Computed values

PBE+D3 run on Au3KS2 (C2/m) finished: calculated minimum vertical band gap = 1.334 eV